{"compound": "α-AlF3 (11-20) surface", "system": "reaction Al* + 3 F* + SiI4(g) → Al vacancy + AlF2I(g) + SiFI3(g) at a top Al atom (originally bonded to 5 F), simulation cell with a 1.39 nm² cross-section parallel to the surface", "method": "ωB97M-V//r2SCAN+rVV10", "remark": "r2SCAN+rVV10 missed its lab check on which materials etch", "overall reaction energy per atom removed [eV]": 3.80}
{"compound": "periodic bulk crystal of HfF4", "space_group": "C2/c", "system": "etch reaction HfF4(s) + 3 NH3(g) → HfF(NH2)3(g) + 3 HF(g)", "method": "RPBE//r2SCAN+rVV10", "remark": "only r2SCAN+rVV10 has a lab check's verdict", "overall reaction energy per atom removed [eV]": 4.15}
{"compound": "F-covered monoclinic HfO2(-111), 18.3 F atoms/nm²", "system": "reaction Hf* + 4 F* + 4 H2O(g) → Hf vacancy + Hf(OH)4(g) + 4 HF(g) at a top Hf atom (originally bonded to 6 F; already out on the surface, 6.3 Å from its lattice site), surface: rebuilt, cell area: 1.31 nm²", "method": "r2SCAN+rVV10", "remark": "this method missed its lab check on which materials etch; the surface has many rebuilt forms, and lower ones may exist; the surface is metastable, as it has a lower form", "overall reaction energy per atom removed [eV]": 4.86}
{"compound": "rutile SnO2(110) fluorinated to a coverage of 9.3 F atoms/nm²", "system": "reaction Sn* + 4 F* + 3 Si(CH3)3(OCH3)(g) → Sn vacancy + SnF(OCH3)3(g) + 3 SiF(CH3)3(g) at a top Sn atom (originally bonded to 5 O and 1 F), simulation cell with a 1.29 nm² cross-section parallel to the surface", "method": "r2SCAN+rVV10", "remark": "this method missed its lab check on which materials etch; sensitive to the slab's thickness; the last uptake includes an O atom's return to its site", "overall reaction energy per atom removed [eV]": 5.16}
{"compound": "periodic bulk crystal of SnF4", "space_group": "I4/mmm", "system": "etch reaction SnF4(s) + 2 N2H4(g) → SnF4(N2H4)2(g)", "method": "rev-vdW-DF2//r2SCAN+rVV10", "remark": "only r2SCAN+rVV10 has a lab check's verdict", "overall reaction energy per atom removed [eV]": -1.03}
{"compound": "amorphous GaF3", "system": "reaction Ga* + 3 F* + C2H6(g) → Ga vacancy + GaF2(C2H5)(g) + HF(g) at a top Ga atom (originally bonded to 5 F), 1.39 nm² cell", "method": "RPBE//r2SCAN+rVV10", "remark": "r2SCAN+rVV10 missed its lab check on which materials etch; one site of one small amorphous model", "overall reaction energy per atom removed [eV]": 2.24}